Computed values

LaNi2Al3 (P6/mmm)
functional: PET-OMAD-S (machine-learned potential)
bulk modulus B: 99 GPa

Rb2YScSe4 (P2/m)
functional: PET-OMAD-S (machine-learned potential)
bulk modulus B: 40 GPa

ZrPt2Se4Te2 (P-3m1)
functional: rVV10
bulk modulus B: 45 GPa

Ti₂NiPtGe₂ (P4̄m2)
functional: PET-OMAD-S (machine-learned potential)
bulk modulus B: 152 GPa

Mo₄Pt₃Rh (Cmm2)
functional: PET-OMat-S (machine-learned potential)
bulk modulus B: 260 GPa

LaCuZnGa₂ (I4̄m2)
functional: PET-OMat-S (machine-learned potential)
bulk modulus B: 75 GPa

GeHfO₃ (P2₁/m)
functional: PBEsol
bulk modulus B: 94 GPa

CaLaAsSe (R3m)
functional: PET-OMAD-S (machine-learned potential)
bulk modulus B: 51 GPa